DFT results

When the reaction O-H* + MoCp2H2 → O-MoH(C5H5)2* + H2 (MoCp2H2 = bis(cyclopentadienyl)dihydridomolybdenum) on β-Si3N4(0001) with 6.0 OH and 6.0 NH per nm² (1.50 nm² cell, gas at 10 Pa) is calculated with transition-state theory on optB88-vdW//r2SCAN+rVV10 (remark: r2SCAN+rVV10 missed its lab check on sticking probabilities; the slab has a lower form; with estimated vibrations), the Arrhenius activation energy of the reaction from the adsorbed state (250 °C) is 1.44 eV, the log10 of the rate constant of the reaction from the adsorbed state in s⁻¹ (250 °C) is -0.7, the log10 of the reverse rate constant in s⁻¹ (250 °C) is -0.7 and the log10 of the reaction probability per collision (250 °C) is -9.9.